DFT results

Calculations on TiInAl$_{2}$N$_{4}$ (space group Pm) with LDA (remark: doubtful: it includes the strain energy of another functional's geometry) yield a mixing enthalpy with respect to P3m1 TiAlN$_{2}$ and P3m1 InAlN$_{2}$ of 48.22 meV/atom. With mBEEF, we obtain for Ti$_{3}$InAl$_{4}$N$_{8}$ (space group P3m1) (remark: doubtful: it includes the strain energy of another functional's geometry) a mixing enthalpy with respect to P3m1 TiAlN$_{2}$ and P3m1 InAlN$_{2}$ of 27.67 meV/atom.